Simulation summary

formula  symmetry  method  compression modulus [GPa]
Ni2AuInSb  P3m1  MACE-MPA-0 (machine-learned potential)  106
Ta3W2C5  C2/m  PET-OMat-S (machine-learned potential)  318